DFT results

* MoPt5Cu4 [P4/mmm], (110) surface, 7.8 Å film: r²SCAN+D3(BJ)-ATM work function Φ 5.09 eV
* AgCuAl$_3$ [No. 164], In$_{\mathrm{Ag}}$, 1/8 substitution: PBEsol density of electronic states g(E) within roughly 0.4 eV on either side of the Fermi level 0.328 states/eV per atom
* SrCaAg$_2$ [No. 123], (110) slab, film 10.6 angstroms in thickness: LDA density of electronic states g(E) within roughly 0.2 eV on either side of the Fermi level 0.661 states/eV per atom
* AsP$_3$, Te$_{\mathrm{As}}$ in a sheet, 1/12 substitution: HSE06 lattice parameter along the a axis 3.327 Å, unit cell dimension b 5.815 Å, vertical distance between the top and bottom atoms 2.152 Å, average distance from the dopant site to its 3 nearest neighbors 2.702 Å, relative change in area per atom 0.480 %
* Ta4N5 [I4/m], Ca substituting for Ta, 25% Ca: HSE06 density of electronic states g(E) within roughly 0.4 eV on either side of the Fermi level 0.166 states/eV per atom
* Ti$_3$AlC$_2$ MAX phase, Mg$_{\mathrm{Ti}}$ (6-fold site), 1/24 substitution: HSE06 (remark: doubtful: it includes the strain energy of another functional's geometry) substitution energy 3.88 eV
* MgLa$_2$Sn$_8$ [No. 65], Ga$_{\mathrm{Sn}}$ (site 2 of 3), 1/24 substitution: HSE06 substitution energy 0.06 eV
* SrCaGa$_4$ [No. 216], neutral V$_{\mathrm{Ca}}$, 48-atom cell, μ$_i$ = μ$_i$(pure element): PBEsol (remark: doubtful) E$_{form}$ 1.66 eV
* ZnTiO$_3$ [No. 2], neutral V$_{\mathrm{O}}$ (4-fold site), 30 atoms per supercell: r²SCANh computed maximum gap around the Fermi energy 2.728 eV, computed energy of the lowest unoccupied state relative to the highest occupied state 2.728 eV [experiment: undoped ZnTiO3 (R-3): band gap 3.06 eV]
* Zr$_5$N$_5$O$_2$ [No. 12], neutral V$_{\mathrm{Zr}}$ (next to 4 N and 2 O), 36-atom cell, μ$_i$ = μ$_i$(pure element): HSE06 (remark: doubtful: it includes the strain energy of another functional's geometry) E$_{form}$ 7.49 eV
* Sc$_6$CuTe$_2$ [No. 189], neutral Cu$_{\mathrm{Te}}$, 27-atom cell, μ$_i$ = μ$_i$(pure element): PET-OMAD-S (machine-learned potential) E$_{form}$ 2.93 eV
* RuBiPb [No. 43]: r²SCAN mass density 11.73 g/cm³, mean distance to the closest neighbouring atom 2.709 Å, lattice parameter along the a axis 13.04 Å, unit cell dimension b 13.47 Å, lattice constant c 6.666 Å, average distance d$_{avg}$ from Bi to the 6 nearest atoms 3.028 Å
* BaCuSn [No. 129], (100) slab, film 9.4 angstroms in thickness: r²SCAN surface energy 0.61 J/m^2
* Co$_2$P$_2$O$_7$ [No. 12]: HSE06 computed band-gap energy 4.45 eV
* Ba$_2$BiSbO$_6$ [No. 12], (010) slab, film 6.0 angstroms in thickness: HSE06 computed band-gap energy 3.71 eV
* HfWSi [Pnma], Ga substituting for Si, 1 in 8: GAM density of electronic states g(E) within roughly 0.4 eV on either side of the Fermi level 0.358 states/eV per atom
* Zr2TiN2 [C2/m]: PET-OMAD-S (machine-learned potential) G$_{Hill}$ 110.1 GPa, modulus of elasticity (Hill average) 275.9 GPa, Poisson's ratio from the Hill-averaged bulk and shear moduli 0.253, polycrystalline P-wave velocity 7.155 km/s, aggregate shear-wave velocity V$_S$ 4.116 km/s, Debye temperature derived from elastic moduli 575.8 K
* ScAuGa [No. 194], neutral Au$_{\mathrm{Ga}}$, 36-atom cell, μ$_i$ = μ$_i$(pure element): HSE06 (remark: doubtful: it includes the strain energy of another functional's geometry) E$_{form}$ 0.30 eV
* Ca$_2$Zn$_2$SiGe [No. 187], (11-20) slab, film 6.3 angstroms in thickness: HSEsol (remark: doubtful: it includes the strain energy of another functional's geometry) surface energy 1.29 J/m^2
* Ti4VAl2C3 [R3m]: PBEsol density of electronic states g(E) within roughly 0.4 eV on either side of the Fermi level 0.407 states/eV per atom
* La$_3$PdGe$_3$ [No. 44], neutral V$_{\mathrm{Pd}}$, 35 atoms per supercell: PBEsol density of electronic states g(E) within roughly 0.4 eV on either side of the Fermi level 0.792 states/eV per atom
* ZrF$_4$ [No. 141], Ta$_{\mathrm{Zr}}$, 1/8 substitution: HSE06 computed maximum gap around the Fermi energy 5.716 eV, computed energy of the lowest unoccupied state relative to the highest occupied state 2.367 eV, total spin magnetic moment of the cell 1 μ_B, largest single-site spin moment (m$_{max}$) 0.577 μ_B
* In4Ga4As3Sb5 [P1], neutral Ga vacancy (site 2 of 4), 32-atom cell, from the pure elements: r²SCAN (remark: doubtful) E$_{form}$ 2.61 eV
* Sc$_5$Se$_4$S [No. 71], (010) slab, film 5.3 angstroms in thickness: HSE12s density of electronic states g(E) within roughly 0.2 eV on either side of the Fermi level 0.419 states/eV per atom